Computed values

the reaction Ru(acac)2(CO)2* → Ru(acac)2(CO)* + CO* on Ru(0001) precovered with 5.0 O per nm² (1.59 nm² cell, acac: acetylacetonate) was studied in r2SCAN+rVV10//rev-vdW-DF2 (remark: the same calculation in rev-vdW-DF2 missed its lab check on clean surfaces' barriers; any barrier to entering the layer is left out), where its apparent activation energy relative to the gas-phase reactant equals -2.92 eV. *CH3CH(CH3)OH → *CH3C(CH3)OH + *H on C6H6*-precovered Mo(110), 1.7 C6H6* nm⁻² (surface cell area 1.75 nm²) was studied in rev-vdW-DF2 (remark: this method missed its lab check on clean surfaces' barriers; any barrier to entering the layer is left out), where its apparent activation energy relative to the gas-phase reactant equals 0.10 eV.